DFT results

r2SCAN predicts that RuNiTa$_{6}$ (#200) has an average net Bader charge per Ta atom of 0.49 e, an average net Bader charge per Ni atom of -1.15 e and an average net Bader charge per Ru atom of -1.82 e.